pyrochlore La2Ti2O7 in Fd-3m, (331) surface / DFT (r2SCAN) / surface energy: 0.91 J/m2
C3N4Ti8(01-12) slab in R-3m, No. 166 / DFT (r2SCAN) / surface energy: 1.72 J/m2
RbS4Zr2(201) slab in P21/m, No. 11 / DFT (r2SCAN) / surface energy: 0.38 J/m2
BiLi7S2(101) slab in Pnma, No. 62 / r2SCAN+rVV10 (remark: may be polar) / surface energy: 0.71 J/m2
ordered Ga0.75Al1.25O3(0001) slab in R3c, No. 161 / DFT (r2SCAN) / surface energy: 1.67 J/m2
tantalum hemicarbide (Ta2C) in P63mc, No. 186, (0001) slab / DFT (r2SCAN) / surface energy: 2.82 J/m2
BO6Sc3(110) slab in Pnma, No. 62 / DFT (r2SCAN) / surface energy: 1.44 J/m2
ordered Sr0.5Ca0.5I2(211) slab in P212121, No. 19 / r2SCAN+rVV10 / surface energy: 0.26 J/m2
Mg3Ni5Pt(11-23) slab in R-3m, No. 166 / DFT (r2SCAN) / surface energy: 1.86 J/m2
S6Ta3Zn(13-1) slab in P21/m, No. 11 / DFT-PBEsol / surface energy: 0.40 J/m2
LaZr2N3 in P-3m1, (10-12) surface / DFT (r2SCAN) / surface energy: 1.29 J/m2
Mg3Si2Y4(110) slab in Amm2, No. 38 / DFT (r2SCAN) / surface energy: 0.92 J/m2